Computed values

Task: estimate the rev-vdW-DF2 result for orthorhombic Ta2TiMoS8 in Pmm2.
Answer: E_form -1.15 eV atom⁻¹

Task: estimate the SevenNet-l3i5 (machine-learned potential) result for hexagonal Ni6GaSn in P-6m2.
Answer: E_form -0.24 eV atom⁻¹

Q: What does GGA-PBE give for InAlPAs in Pmm2?
A: The E_form is -0.39 eV atom⁻¹.

Task: estimate the MACE-MPA-0 (machine-learned potential) result for rhombohedral Cd7S2Se5 in R3m.
Answer: E_form -0.63 eV atom⁻¹

Q: What does GGA-PBEsol give for Pt4AuCuSn2 in Amm2?
A: The E_form is -0.26 eV atom⁻¹.

Task: estimate the GGA-PBEsol result for orthorhombic Pb2RuTaO6 in Pmm2.
Answer: E_form -1.70 eV atom⁻¹

Q: What does PET-MAD-S 1.6 (machine-learned potential) give for tetragonal TiTaCN in P4/mmm?
A: The E_form is -1.30 eV atom⁻¹.

Q: What does MACE-MPA-0 (machine-learned potential) give for trigonal PdNiBi2 in P-3m1?
A: The E_form is -0.18 eV atom⁻¹.

Task: estimate the GGA-PBEsol result for Ag3PbP7 in P21/m.
Answer: E_form -0.03 eV atom⁻¹

Q: What does GGA-PBE give for trigonal HfZr2O6 in P-3m1?
A: The E_form is -3.39 eV atom⁻¹.

Q: What does GGA-PBEsol give for orthorhombic KScHf2O6 in Amm2 (remark: doubtful: it includes the strain energy of another functional's geometry)?
A: The E_form is -3.25 eV atom⁻¹.

Task: estimate the WC result for CoNiSi4 in R-3m.
Answer: E_form -0.51 eV atom⁻¹

Task: estimate the GGA-PBEsol result for HfTi3O8 in Pmmm.
Answer: E_form -3.23 eV atom⁻¹

Task: estimate the GGA-PBEsol result for tetragonal WMoO6 in P4/n (remark: doubtful: it includes the strain energy of another functional's geometry).
Answer: E_form -2.07 eV atom⁻¹

Q: What does rev-vdW-DF2 give for orthorhombic Ge2NI in Pmn21?
A: The E_form is -0.08 eV atom⁻¹.

Task: estimate the GGA-PBE result for cubic Fe4N in P-43m.
Answer: E_form 0.29 eV atom⁻¹
In experiments on it, the formation enthalpy is -11.1 kJ/mol, or -0.023 eV/atom (cubic, 298 K).

Task: estimate the PET-OMAD-S (machine-learned potential) result for cubic LiTiIr2 in Fm-3m.
Answer: E_form -0.64 eV atom⁻¹

Task: estimate the RPBE result for tetragonal Mg2SiO4 in I4/mmm (remark: doubtful: it includes the strain energy of another functional's geometry).
Answer: E_form -2.27 eV atom⁻¹
Experimentally, Mg2SiO4 (forsterite, Pnma) has a formation enthalpy of -2177 kJ/mol, or -3.2236 eV/atom (298.15 K).

Task: estimate the vdW-DF-cx result for orthorhombic RuIrGeSi in Pmn21 (remark: doubtful: it includes the strain energy of another functional's geometry).
Answer: E_form -0.39 eV atom⁻¹

Task: estimate the SevenNet-l3i5 (machine-learned potential) result for tetragonal MgCdSnO3 in P4mm (remark: doubtful: it includes the strain energy of another functional's geometry).
Answer: E_form -1.37 eV atom⁻¹

Task: estimate the PBEsol+SOC result for B2 ThSb.
Answer: E_form -0.85 eV atom⁻¹

Task: estimate the GGA-PBE result for tetragonal Mn6IrNi in P4/mmm (remark: doubtful: it includes the strain energy of another functional's geometry).
Answer: E_form 0.01 eV atom⁻¹

Task: estimate the GGA-PBEsol result for tetragonal Cs2LiAgCl4 in P4mm.
Answer: E_form -1.61 eV atom⁻¹

Q: What does PET-OMAD-S+D3(BJ) (machine-learned potential) give for orthorhombic CuGaSSe in Pmm2?
A: The E_form is -0.52 eV atom⁻¹.

Q: What does GGA-PBE give for rhombohedral RbHg2BO3F2 in R32?
A: The E_form is -1.53 eV atom⁻¹.

Task: estimate the DFT-LDA result for a 2D slab of TiMoSeTe3.
Answer: E_form -0.46 eV atom⁻¹

Q: What does GGA-PBE give for tetragonal Hg3S2Te in I4/mmm?
A: The E_form is 0.06 eV atom⁻¹.

Q: What does r²SCAN give for Ta2NbVO10 in Pm (remark: doubtful: it includes the strain energy of another functional's geometry)?
A: The E_form is -2.89 eV atom⁻¹.

Q: What does GGA-PBE give for tetragonal ZrCd in P4/nmm (remark: doubtful: it includes the strain energy of another functional's geometry)?
A: The E_form is -0.13 eV atom⁻¹.

Task: estimate the r2SCAN+rVV10 result for orthorhombic W2Se3Te in Pmn21 (remark: doubtful: it includes the strain energy of another functional's geometry).
Answer: E_form -0.45 eV atom⁻¹

Q: What does PET-OMAD-S (machine-learned potential) give for monoclinic HfCSi4N8 in Pm?
A: The E_form is -0.77 eV atom⁻¹.

Q: What does r²SCAN give for rhombohedral PbIn2ZrO6 in R32?
A: The E_form is -2.04 eV atom⁻¹.